Computed values

| crystal | space group | system | functional | remark | result |
|---|---|---|---|---|---|
| HfSiO4 | I41/amd | vacancy of Hf, charge -1, spin 1/2, about C1 symmetry | HSE06 hybrid DFT | this charge is never the stable one | net spin on all the Hf atoms -0.01 electrons; net spin on all the O atoms 1.01 electrons; net spin on all the Si atoms -0.01 electrons |
| cubic RuAl (ruthenium aluminide) | Pm-3m | Al-on-Ru antisite (Al_{Ru}) | LAK + defect scattering theory | not checked against measurements | residual resistivity in the dilute limit 7.13 μΩ cm per at.% |
| surface reaction CH2OH_ads → CHOH_ads + H_ads on single-crystal Mo(110) | - | - | RPBE//rev-vdW-DF2 | not checked against measurements | reaction energy (each species adsorbed separately) -0.16 eV |
| gas-phase dissociative ionization e⁻ + ZnCl2(NHMe2) → ZnCl2⁺ + HNMe2 + 2 e⁻ | - | - | r²SCAN-D4//ωB97X-D3(BJ) | not checked against measurements | thermochemical threshold energy at 0 K 12.34 eV |
| amorphous InGaZnO4 with an amorphous SiO2 overlayer | - | In atom (bonded to 5 O at 2.00 to 2.34 Å; 3.4 Å from the defect's centre; 0.6 Å into the amorphous SiO2 from the interface) at an O vacancy (charge +2; 1.3 Å into the amorphous InGaZnO4 from the interface) in a stack | HSE06 ΔSCF | atoms' shifts narrowly missed their lab check; one small model of the interface; includes a wider rearrangement of the stack; atoms move off their sites; includes this model's interface dipole; not converged with the cell's size | core-level In 3d binding-energy shift (relative to the mean line inside the amorphous InGaZnO4 without the defect) 1.48 eV |
| amorphous In-Ga-Zn-O (In:Ga:Zn = 1:1:2) | - | O atom (bonded to 2 Ga and 1 Zn; 3.51 Å from the defect) at interstitial H (charge -1; as H on metal; nearest metals Zn at 1.8 Å, In at 1.9 Å, Zn at 2.9 Å, Ga at 3.0 Å and Zn at 3.2 Å) | r2SCAN meta-GGA | such values missed their lab check; a learned potential made the glass; usually not the lowest form at this charge | quadrupole coupling C_Q of ¹⁷O 4.01 MHz; field-gradient asymmetry η 0.07 |
| bare Ru(0001) surface | - | methoxo(methyl)bis(methylcyclopentadienyl)hafnium adsorbed on a full inhibitor layer of trimethoxy(propyl)silane (bound by Si(nPr)(OMe)3 → SiC6H15O3* + ½ H2; 1.9 per nm²), in-plane cell area 1.57 nm², pressure of the gas 10 Pa | transition-state theory on rev-vdW-DF2//r²SCAN+rVV10 | not checked against measurements; with estimated vibrations | log10 of the equilibrium fractional coverage by the intact molecule, ignoring reactions (250 °C) -9.3 |
| amorphous In-Ga oxide (In:Ga = 1:5) | - | Ga atom (bonded to 5 O; 3.95 Å from the defect) at interstitial H (charge -1; as a hydroxyl; nearest metals Ga at 2.6 Å, Ga at 2.6 Å, Ga at 2.7 Å, Ga at 2.8 Å and Ga at 2.8 Å) | LAK on r²SCAN geometries | such values missed their lab check; a learned potential made the glass; metals trap two of the electrons, and in HSE06 such forms are almost never as stable as charge +1; includes a lasting rearrangement of the glass | quadrupole coupling C_Q of ⁷¹Ga -23.0 MHz |
| amorphous In-Ga-Zn-O (In:Ga:Zn = 4:2:3) | - | In atom (bonded to 5 O; 3.90 Å from the defect) at an O vacancy holding two H (charge 0; as two H on metals; the missing O was bonded to 3 In and 1 Zn; nearest metals Zn at 2.1 Å, In at 2.2 Å, In at 2.3 Å, In at 2.5 Å and Zn at 3.1 Å) | r2SCAN meta-GGA | such values missed their lab check, which had only other elements; a learned potential made the glass | quadrupole coupling C_Q of ¹¹⁵In -128 MHz; field-gradient asymmetry η 0.42 |
| free pair of neutral argon and ruthenium atoms | - | lowest electronic state found, relative to the separated-atom limit | scalar-relativistic PBE0 | not checked against measurements | interaction energy (0.6 Å apart) 821.8 eV; interaction energy (0.7 Å apart) 499.1 eV; interaction energy (0.8 Å apart) 302.2 eV; interaction energy (0.9 Å apart) 182.8 eV; interaction energy (1 Å apart) 114.2 eV; interaction energy (1.1 Å apart) 73.33 eV |
| gaseous IrCl | - | name: iridium monochloride | ωB97M-V//ωB97X-D3(BJ) | not checked against measurements; includes a large, rough spin-orbit shift | vertical electron affinity 1.53 eV |
| gas-phase dissociation SiBr(OMe)3 → SiBr(OMe)2 + OCH3 | - | - | B2GP-PLYP-D3(BJ)//ωB97X-D3(BJ) | not checked against measurements | bond dissociation energy at 0 K 5.16 eV |
| 4H-silicon carbide | - | Mo dopant on a Si site (Mo_{Si}), at the k site of Si, total magnetic moment 0 μ_B for q = +2 and 1 μ_B for q = +1 | HISS | such values missed their lab check | relaxation energy (charge +2, from the geometry of charge +1) 0.37 eV; Huang Rhys factor (charge +2, from the geometry of charge +1) 4.4; effective phonon energy (charge +2, along the +2/+1 configuration coordinate) 78 meV; relaxation energy (charge +1, from the geometry of charge +2) 0.38 eV; Huang Rhys factor (charge +1, from the geometry of charge +2) 4.5; effective phonon energy (charge +1, along the +2/+1 configuration coordinate) 77 meV |
| Si(110) with a single hydrogen atom chemisorbed on each first-layer silicon atom | - | etch step (*Si)(*SiH)2SiH + CF3(g) → (*Si)(*SiH)2Si• + CHF3(g) (CF3• taking H), periodic slab with a lateral area of 1.25 nm² | transition-state theory on rev-vdW-DF2//r²SCAN+rVV10 | r2SCAN+rVV10 missed its lab check on barriers; semilocal DFT tends to lower or remove radicals' barriers | log10 of the rate of crossing the barrier in s⁻¹ (from the gas at 1 Torr, per free site, 250 °C) 4.1; log10 of the rate of crossing the barrier in s⁻¹ (from the gas at 1 Torr, per free site, 600 °C) 3.7 |
| titanium at the Σ3 (111) coherent twin boundary with a [1-10] tilt axis in fcc iridium | - | on Ir sites, solute coverage 1.3 atoms/nm² | r²SCAN + Landauer transport | this method missed its lab check on pure metals' clean boundaries; may not be converged | specific resistance added to the clean boundary's 0.0937 fΩ m²; specific resistance 0.192 fΩ m²; mean electron reflection probability 26.6 %; Landauer conductance per area 1.389 ×10¹⁵ S/m² |
| 2H-molybdenum diselenide | - | As dopant on a Mo site (As_{Mo}) | r²SCAN+rVV10 | - | distance from the As atom to its nearest neighbour, Se (charge 0) 2.48 Å; displacement of the As atom from the lattice site (charge 0) 0.61 Å |
| 6-coordinate surface site on α-AlF3(01-12) | - | ligand transfer F* + AlCl(CH3)2 → Cl* + AlF(CH3)2, which hands Cl to a top Al atom (originally bonded to 6 F), lateral cell area of 1.92 nm² | transition-state theory on rev-vdW-DF2//r²SCAN+rVV10 | r2SCAN+rVV10 missed its lab check on barriers; a higher saddle may lie on the way; a lower path may exist; the products lie above the transition state | log10 of the rate constant of crossing the barrier in s⁻¹ (from the adsorbed state, 150 °C) -1.4; log10 of the rate constant of crossing the barrier in s⁻¹ (from the adsorbed state, 250 °C) 1.2; log10 of the rate constant of crossing the barrier in s⁻¹ (from the adsorbed state, 350 °C) 3.0 |
| Te adatom on free-standing monolayer GaTe | - | - | dielectric-dependent range-separated hybrid r²SCAN | - | most stable charge with Fermi level in mid gap 0.00 e; highest stable charge 1 e; lowest stable charge -1 e |
| O interstitial in low-density amorphous InGaZnO4 (5.24 g/cm³) | - | at a site where it rests at charge 0 as a peroxide ion, with O bonded to Ga at 1.87 Å, Zn at 2.11 Å, and O bonded to Ga at 1.91 Å, In at 2.54 Å | HSE06 hybrid DFT | a learned potential made the glass; not checked against measurements, and a related check on crystals missed; the RPA puts such levels lower in energy; one site in one model | transition level below conduction band (0/-2) 1.18 eV |
| aqueous [Ru(C2H8N2)(OH)(H2O)3]²⁺ | - | octahedral, doublet, ligand bound by 2 amine N; ligand, in any protonation state: ethylenediamine | ωB97M-V/SMD//B3LYP-D4 with no outer waters | - | intrinsic atomic orbital charge on Ru 1.26 e; intrinsic atomic orbital charge on the ethylenediamine ligand 0.67 e; intrinsic atomic orbital charge on the hydroxide ligand -0.47 e; mean intrinsic atomic orbital charge per water ligand 0.18 e; intrinsic atomic orbital charge on the most positive H 0.446 e; spin population on Ru 0.88 |
| interstitial H at the Σ5 (310)[001] symmetric tilt grain boundary in fluorite CoSi2 | - | 1 solute atom per 0.89 nm² | r2SCAN meta-GGA | not checked against measurements | segregation energy from an interstitial site in bulk CoSi2 (negative if bound) (most stable site) -0.84 eV |
| cubic Y3Ni6Ga2 | Im-3m | relaxed using the r2SCAN functional | r²SCAN + SOC + Boltzmann transport with a constant mean free path | the same calculation in r2SCAN missed its lab check | ordinary weak-field Hall coefficient at 295 K (negative if electron-like) -0.460 ×10⁻¹⁰ m³/C |
| Th segregant at the Al-terminated Ir(111)/α-Al2O3(0001) coincidence interface | - | most energetically favourable site, 1 impurity atom per 0.77 nm², cell matching 3:1, misorientation 30°, strain on Al2O3 -1.1%/-1.1% | r2SCAN meta-GGA | an idealized interface, with no sites tried inside the Al2O3 | shortest Th-O distance from the solute 2.23 Å; shortest Th-Ir distance from the solute 2.73 Å; shortest Th-Al distance from the solute 2.85 Å; Bader charge of the Th solute 1.97 e; Voronoi volume of the Th solute 16.8 Å³ |
| CuAl2 | I4/mcm | O migration by the interstitial mechanism, in the fastest direction, along [001], under 1 bar each of H2O and H2, as if the solution stayed dilute and no compound formed | r²SCAN + harmonic transition-state theory | not checked against measurements; beyond the dilute limit, so only a formal value | log10 of the permeability in atoms/(m s) (100 °C) 25.0; log10 of the permeability in atoms/(m s) (400 °C) 22.9; log10 of the permeability in atoms/(m s) (800 °C) 22.1 |